At the EAM (force field) level, CuW2 in P-3m1, trigonal shows an elastic stiffness coefficient c44 of 88.65 GPa, a Poisson's ratio from the Hill-averaged bulk and shear moduli of 0.308, a vL (polycrystal) of 4.721 km/s, an aggregate shear-wave velocity VS of 2.488 km/s and a θD^el of 333.7 K. According to PET-OMAD-S (machine-learned potential), RuTi2Zn in P4/mmm, tetragonal has an elastic stiffness coefficient c44 of 80.24 GPa, a Poisson's ratio from the Hill-averaged bulk and shear moduli of 0.292, a vL (polycrystal) of 5.783 km/s, an aggregate shear-wave velocity VS of 3.134 km/s and a θD^el of 426.3 K. According to MACE-MPA-0 (machine-learned potential), ordered ScSe0.5Te0.5 in P6_3/mmc, hexagonal has an elastic stiffness coefficient c44 of 55.85 GPa, a Poisson's ratio from the Hill-averaged bulk and shear moduli of 0.287, a vL (polycrystal) of 4.586 km/s, an aggregate shear-wave velocity VS of 2.506 km/s and a θD^el of 291.6 K. At the Stillinger-Weber (force field) level, ordered Hg0.25Zn0.75S0.75Te0.25 in R3m, rhombohedral shows an elastic stiffness coefficient c44 of 20.96 GPa, a Poisson's ratio from the Hill-averaged bulk and shear moduli of 0.383, a vL (polycrystal) of 4.777 km/s, an aggregate shear-wave velocity VS of 2.081 km/s and a θD^el of 246.1 K. At the Stillinger-Weber (force field) level, ordered Cd0.125Zn0.875S0.5Se0.5 in P3m1, trigonal shows an elastic stiffness coefficient c44 of 31.81 GPa, a Poisson's ratio from the Hill-averaged bulk and shear moduli of 0.315, a vL (polycrystal) of 5.030 km/s, an aggregate shear-wave velocity VS of 2.613 km/s and a θD^el of 311.2 K. According to PET-OMAD-S (machine-learned potential), CHfNb in R3m, rhombohedral has an elastic stiffness coefficient c44 of 9.77 GPa, a Poisson's ratio from the Hill-averaged bulk and shear moduli of 0.422, a vL (polycrystal) of 4.271 km/s, an aggregate shear-wave velocity VS of 1.573 km/s and a θD^el of 215.9 K. At the PET-OMAD-S (machine-learned potential) level, Cr2V in I4/mmm, tetragonal shows an elastic stiffness coefficient c44 of 50.90 GPa, a Poisson's ratio from the Hill-averaged bulk and shear moduli of 0.359, a vL (polycrystal) of 6.548 km/s, an aggregate shear-wave velocity VS of 3.067 km/s and a θD^el of 453.8 K. At the PBEsol level, InLuZn in P-62m, hexagonal shows an elastic stiffness coefficient c44 of 63.00 GPa, a Poisson's ratio from the Hill-averaged bulk and shear moduli of 0.237, a vL (polycrystal) of 3.909 km/s, an aggregate shear-wave velocity VS of 2.295 km/s and a θD^el of 276.7 K. At the MACE-MPA-0 (machine-learned potential) level, Al4Nb2Y in I4/mmm, tetragonal shows an elastic stiffness coefficient c44 of 59.73 GPa, a Poisson's ratio from the Hill-averaged bulk and shear moduli of 0.256, a vL (polycrystal) of 6.407 km/s, an aggregate shear-wave velocity VS of 3.667 km/s and a θD^el of 457.7 K. According to PBEsol, CoPdSi in F-43m has an elastic stiffness coefficient c44 of 49.10 GPa, a Poisson's ratio from the Hill-averaged bulk and shear moduli of 0.348, a vL (polycrystal) of 5.954 km/s, an aggregate shear-wave velocity VS of 2.872 km/s and a θD^el of 404.9 K. According to PBEsol, F6Rb3Sb in R3, rhombohedral has an elastic stiffness coefficient c44 of 8.22 GPa, a Poisson's ratio from the Hill-averaged bulk and shear moduli of 0.335, a vL (polycrystal) of 2.844 km/s, an aggregate shear-wave velocity VS of 1.417 km/s and a θD^el of 172.0 K. According to PET-MAD-S 1.6 (machine-learned potential), AgAl7Ca2 in P-4m2, tetragonal has an elastic stiffness coefficient c44 of 30.92 GPa, a Poisson's ratio from the Hill-averaged bulk and shear moduli of 0.287, a vL (polycrystal) of 5.793 km/s, an aggregate shear-wave velocity VS of 3.168 km/s and a θD^el of 382.3 K. According to PET-MAD-S 1.6 (machine-learned potential), AlN2Ta2Ti in P4/nmm, tetragonal has an elastic stiffness coefficient c44 of 119.4 GPa, a Poisson's ratio from the Hill-averaged bulk and shear moduli of 0.299, a vL (polycrystal) of 5.602 km/s, an aggregate shear-wave velocity VS of 2.997 km/s and a θD^el of 432.4 K. According to PBEsol, ZrIrBi in F-43m has an elastic stiffness coefficient c44 of 60.55 GPa, a Poisson's ratio from the Hill-averaged bulk and shear moduli of 0.317, a vL (polycrystal) of 4.292 km/s, an aggregate shear-wave velocity VS of 2.220 km/s and a θD^el of 264.5 K. According to PBEsol, MgGa2 in R-3m has an elastic stiffness coefficient c44 of 26.47 GPa, a Drude plasma energy ħω_p averaged over directions of 7.468 eV, an ab-plane unscreened plasma frequency of 7.969 eV, a c-axis Drude plasma frequency of 6.347 eV, a mean ρ0 × λ over crystal directions of 8.921 10⁻¹⁶ Ω m² and a bulk resistivity × MFP, basal plane of 7.886 10⁻¹⁶ Ω m². At the PET-OMat-S (machine-learned potential) level, Lu2ZnC in P63/mmc shows an elastic stiffness coefficient c44 of 22.38 GPa, a Poisson's ratio from the Hill-averaged bulk and shear moduli of 0.297, a vL (polycrystal) of 3.562 km/s, an aggregate shear-wave velocity VS of 1.915 km/s and a θD^el of 235.5 K. According to SevenNet-l3i5 (machine-learned potential), AlIr3V2 in P4/mmm, tetragonal has an elastic stiffness coefficient c44 of 79.60 GPa, a Poisson's ratio from the Hill-averaged bulk and shear moduli of 0.361, a vL (polycrystal) of 4.846 km/s, an aggregate shear-wave velocity VS of 2.257 km/s and a θD^el of 314.1 K. According to LC-ωPBE, Cs3NaMo2O8 in P-3m1 has an elastic stiffness coefficient c44 of 7.48 GPa, a Poisson's ratio from the Hill-averaged bulk and shear moduli of 0.309, a vL (polycrystal) of 2.958 km/s, an aggregate shear-wave velocity VS of 1.556 km/s and a θD^el of 188.3 K. At the SevenNet-0 (machine-learned potential) level, Mo3Rh2Ni in P-6m2 shows an elastic stiffness coefficient c44 of 38.80 GPa, a Poisson's ratio from the Hill-averaged bulk and shear moduli of 0.456, a vL (polycrystal) of 4.734 km/s, an aggregate shear-wave velocity VS of 1.351 km/s and a θD^el of 188.1 K. According to PBEsol, Al2As3In4Sb3 in P3m1, trigonal has an elastic stiffness coefficient c44 of 21.69 GPa, a Poisson's ratio from the Hill-averaged bulk and shear moduli of 0.297, a Vickers hardness predicted by an empirical model of 3.617 GPa, a vL (polycrystal) of 4.001 km/s, an aggregate shear-wave velocity VS of 2.149 km/s and a θD^el of 231.4 K. At the GFN1-xTB (tight binding) level, As3Ga7P2Sb2 in R3m, rhombohedral shows an elastic stiffness coefficient c44 of 23.68 GPa, a Poisson's ratio from the Hill-averaged bulk and shear moduli of 0.305, a Vickers hardness predicted by an empirical model of 3.989 GPa, a vL (polycrystal) of 4.410 km/s, an aggregate shear-wave velocity VS of 2.334 km/s and a θD^el of 266.0 K. According to LDA, H6Li2Pd in Fm-3m, cubic has an elastic stiffness coefficient c44 of 33.38 GPa, a Poisson's ratio from the Hill-averaged bulk and shear moduli of 0.194, a vL (polycrystal) of 4.914 km/s, an aggregate shear-wave velocity VS of 3.029 km/s and a θD^el of 508.0 K. At the PET-OMat-S (machine-learned potential) level, AuCaCuLa in P3m1, trigonal shows an elastic stiffness coefficient c44 of 16.79 GPa, a Poisson's ratio from the Hill-averaged bulk and shear moduli of 0.348, a vL (polycrystal) of 3.303 km/s, an aggregate shear-wave velocity VS of 1.595 km/s and a θD^el of 177.9 K. According to LDA, AgInLaSr in F-43m, cubic has an elastic stiffness coefficient c44 of 28.85 GPa, a Poisson's ratio from the Hill-averaged bulk and shear moduli of 0.329, a vL (polycrystal) of 3.363 km/s, an aggregate shear-wave velocity VS of 1.698 km/s and a θD^el of 186.8 K.